Calculated properties

We ran rVV10 on BiSbS2Te (space group Cm) (remark: doubtful: the cell and its end members may not have kept one structure) and found that its ΔH$_{mix}$ relative to Bi$_{2}$S$_{2}$Te (R3m) and Sb$_{2}$S$_{2}$Te (R3m) is 0.432 meV atom⁻¹.